First-principles data

According to PET-MAD-S 1.6+D3(BJ) (machine-learned potential), GaIn₂Sb₃ (space group P3m1) (remark: without LO-TO splitting) has a highest Γ-point phonon frequency of 212 cm⁻¹.
According to r²SCAN, AlCuNiTi (space group F4̄3m) (remark: without LO-TO splitting) has a highest Γ-point phonon frequency of 316 cm⁻¹.
At the HSE12s level, ZnCuZr₂ (space group P4/mmm) (remark: without LO-TO splitting) shows a highest Γ-point phonon frequency of 178 cm⁻¹.
At the PBEsol level, InGa₃Ba (space group I4mm) (lattice parameters set to BaGa₃Al values) (remark: without LO-TO splitting) shows a highest Γ-point phonon frequency of 201 cm⁻¹.
According to PBEsol, LaGe₂ (space group I4₁/amd) (lattice parameters set to LaSi₂ values) (remark: without LO-TO splitting) has a highest Γ-point phonon frequency of 291 cm⁻¹.
According to r²SCAN, AlScBeSe₄ (space group I4̄) (remark: without LO-TO splitting) has a highest Γ-point phonon frequency of 459 cm⁻¹.
At the PET-OMat-S (machine-learned potential) level, Al₄PtSi (space group P4/mmm) (remark: without LO-TO splitting) shows a highest Γ-point phonon frequency of 314 cm⁻¹.
According to PBEsol, Si₂CN₄ (space group Aea2) (+1% (001) biaxial strain, out-of-plane dimension fixed) (remark: without LO-TO splitting) has a highest Γ-point phonon frequency of 2269 cm⁻¹.
According to PBEsol, ordered Sr₀.₇₅Ba₀.₂₅S (space group Pm3̄m) (remark: without LO-TO splitting) has a highest Γ-point phonon frequency of 226 cm⁻¹.
According to LDA, AgY₂Si (space group Fm3̄m) (remark: without LO-TO splitting) has a highest Γ-point phonon frequency of 233 cm⁻¹.
At the r²SCAN level, Sc4YN5 (space group Immm) (remark: without LO-TO splitting) shows a highest Γ-point phonon frequency of 650 cm⁻¹.
At the AM05 level, BaLiSb (space group P6̄m2) (remark: without LO-TO splitting) shows a highest Γ-point phonon frequency of 345 cm⁻¹.